Calculated properties

At the DFT (r2SCAN) level, Ag8Cu (P-31m) shows a V/N of 16.7 Å³/atom.
According to MACE-MPA-0 (machine-learned potential), CdZnSn2Sb4 (Ama2) has a V/N of 34.2 Å³/atom.
According to DFT (r2SCAN), Tl2HgSnS4 (C2) has a V/N of 27.5 Å³/atom.
According to PET-OMat-S (machine-learned potential), V8Pd (I4/mmm) has a V/N of 13.6 Å³/atom.